Calculated properties

With DFT (r2SCAN), we obtain for a Ga atom (bonded to 4 O; 3.98 Å from the defect) at an O vacancy holding two H (charge +2; as one H on metal and a hydroxyl; the missing O was bonded to 1 Ga and 2 Zn; nearest metals Ga at 1.7 Å, Zn at 2.1 Å, Zn at 2.1 Å, Zn at 2.9 Å and Zn at 3.8 Å) in non-crystalline Ga-Zn oxide of metal composition Ga:Zn = 1:1 (remark: such values missed their lab check; a learned potential made the glass) a gallium-71 quadrupolar coupling C_Q of 13.7 MHz and a quadrupolar asymmetry parameter ηQ of 0.85. Calculations on the Mg_Hf-Nb_Hf complex in monoclinic hafnia (charge -2, spin 1/2, about C1 symmetry, nucleus: Nb with 7 O at 1.92 to 2.31 Å, part of the defect and with the most spin) with DD-PBE0 on HSE06 geometries yield a Voronoi atomic spin population ρ of 0.768 electrons. With rev-vdW-DF2//r2SCAN+rVV10, we obtain for the removal of one surface atom as NH3(g) on β-Si3N4(10-10) with 3.0 × 10¹⁴ H atoms/cm² adsorbed on the previously clean surface (A = 1.32 nm² per surface cell) (remark: not checked against measurements; a rebuilt layer, which a real surface needn't reach; an upper bound) a removal energy of the most easily removed site found, with surface species providing any ligands of 5.03 eV. Calculations on an F atom (in F4S; bonded to S; F-S 1.63 Å) of reacted SF6 (split into F4S (on La) and 2 × F (on La)) on clean (0001) surface of hexagonal La2O3 (θ = 0.83 nm⁻²) with PBEsol ΔSCF on r2SCAN+rVV10 geometries (remark: its lab check passed, but had no case like this; other products may be lower; a little less sure, as it converged slowly) yield a BE(F 1s) relative to E_vac of the surface prior to adsorption (single-line experimental calibration) of 691.62 eV.